At the DFT-r2SCAN level, substitutional Al_Si at the coincidence-site interface of C54-structure TiSi2(001) with wurtzite-structure AlN(000-1) terminated by N (one solute in every 0.79 nm², 4:9 surface cells coincident, 0.1° twist, AlN lattice strained by 2.5% and 1.9%, axes ordered from a (shortest) to c (longest)) (remark: not checked against measurements; an idealized interface, with no sites tried inside the AlN) shows a min E_seg vs. substitutional solute in bulk TiSi2 (E_seg < 0: segregation favored) of -0.88 eV.
According to DFT-r2SCAN, Ru substituting for Si at the coincidence interface of C54 TiSi2(001) with Ru(0001) (substituting on the most open Si site, one solute atom per 0.79 nm², matched at 1:3 surface cells, rotated by 29.9°, Ru strained by 2% and 1.4%, with a the shortest axis and c the longest) (remark: not checked against measurements; an idealized interface, with no sites tried inside the Ru) has an E_seg vs. substitutional solute in bulk TiSi2 (E_seg < 0: segregation favored) of -0.30 eV.
According to DFT-PBEsol, Mn replacing Si at the (131) twin boundary in C54-phase TiSi2 (1 solute atom per 0.73 nm², axes chosen with a < b < c) (remark: not checked against measurements) has a min E_seg vs. substitutional solute in bulk TiSi2 (E_seg < 0: segregation favored) of -0.82 eV.